LAK run on FeBiTe (P21/c, monoclinic) finished: heat of formation = 0.45 eV/atom
r2SCAN meta-GGA run on ordered Zn0.5Hg0.5S0.25Se0.5Te0.25 (Pmm2, orthorhombic) finished: mean interatomic distance between zinc and its 4 nearest neighbouring atoms = 2.494 Å